DFT results

TS for the homogeneous vapor-phase exchange of ligands that converts GeCl4 and Ga(CH3)3 into GeCl3CH3 and Ga(CH3)2Cl, singlet path; ωB97X-D3(BJ); Ge-Cl distance (breaking bond) 2.23 Å; Ge-Cl Mayer bond order (breaking bond) 0.78; Ga-C distance (breaking bond) 2.11 Å; Ga-C Mayer bond order (breaking bond) 0.60; Ge-C distance (forming bond) 2.41 Å; Ge-C Mayer bond order (forming bond) 0.51
the transition state of the gas-phase ligand exchange SiCl(CH3)3 + GeH4 → SiH(CH3)3 + GeH3Cl, singlet path; ωB97X-D3(BJ); Ge-Cl distance (forming bond) 2.63 Å; Ge-Cl Mayer bond order (forming bond) 0.41